Simulation summary

| compound | symmetry | case | method | remark | mean distance between thermal kinks (estimated at 25 °C for independent kinks) [nm] |
|---|---|---|---|---|---|
| Ru | P63/mmc, no. 194 | kink in the densely packed steps, which alternate between type A and type B, on the (0001) facet, non-reconstructed (-1 4 -3 25) vicinal slab, 9.4 Å kink separation, 8.3 Å terrace width, mean value for step types A and B | RPBE on rescaled PBEsol geometries | the same calculation in r2SCAN+rVV10 missed its lab check | 6100 |